* Sb₄S₃Se₃, 2D form: LDA (remark: doubtful) valence band maximum below the vacuum level 5.6 eV
* GeSi₃O₈ (space group Cmmm, No. 65), ε_biax = +1.6% in the (001) plane, all other strains zero: rigid-ion Morse (force field) energy relative to the unstrained structure 7.679 meV atom⁻¹, ⟨σ_∥⟩ (tension positive) 8.418 GPa
* Mo2Se3Te (space group P3m1), -1.6% biaxial strain in the (0001) plane: PBE+D3(BJ) a 3.278 Å, c 13.05 Å, density 7.607 g/cc, average nearest-neighbor distance ⟨d_NN⟩ 2.553 Å, minimum first-shell distance around Mo 2.517 Å, longest Mo–neighbour distance in the first coordination sphere 2.698 Å
* Cu₄In₃GaO₈ (space group P2/m, No. 10), +3% strain applied along the [100] axis: PBEsol longest Ga–neighbour distance in the first coordination sphere 2.059 Å, mean transverse normal strain -0.750 %
* HfTi₃Si₄ (space group Pmmm, No. 47): LDA DOS within ~0.2 eV of E_F 0.533 states/eV per atom
* Ga₃AlAs₄ (space group Amm2, No. 38), under an applied pressure of 4 GPa: PBE a 4.003 Å, unit cell dimension b 7.999 Å, c 11.29 Å, density 4.921 g/cc, average nearest-neighbor distance ⟨d_NN⟩ 2.445 Å, minimum first-shell distance around Al 2.439 Å
* Li2MnCoP2 (space group P-4m2), -0.5% biaxial strain in the (001) plane: MACE-MPA-0 (machine-learned potential) lowest zone-centre optic mode frequency (negative when imaginary) 177.3 cm^-1
* PbSrTi₂O₆ (space group P4/mmm, No. 123), sheared by +4.5% between the [110] and [001] axes: PBE energy relative to the unstrained structure 7.793 meV atom⁻¹, shearing stress (τ) 4.541 GPa
* CsLaTi₂S₆ (space group P6̄m2, No. 187): SevenNet-l3i5 (machine-learned potential) cell volume per atom 23 A^3/atom
* AgIn₂Bi₂ (space group I4mm, No. 107): PBE+D3(BJ) density 9.693 g/cc, average nearest-neighbor distance ⟨d_NN⟩ 3.166 Å, a 3.347 Å, c 23.10 Å, average of the 12 shortest interatomic distances from the Ag site 3.159 Å
* CoPt2Fe (space group P4/mmm): PBE formation energy per atom -0.2 eV atom⁻¹
* MgO (space group Fm-3m): LDA direction-averaged hole mass m_h (harmonic mean) 0.843 m_0